Calculated properties

A two-dimensional crystal of W2S3Se was studied in HSE06 (remark: doubtful), where its electron affinity equals 3.88 eV.
Within PBEsol, GeSiC2 [No. 156] is found to have a ΔE_f of 0.06 eV atom⁻¹.